Calculated properties

formula	symmetry	system	theory	energy of substitution [eV]
K4HClBr2	P2/m	Se_Cl center, 1 in 4	HSE06 hybrid DFT	3.2